When Pb3CdSSe3 (Imm2) is calculated with PBEsol, the calculated smallest direct gap is 1.073 eV.

When Ni2CuAl4 (R3m) is calculated with HSE06, the ΔH_f is -0.20 eV per atom.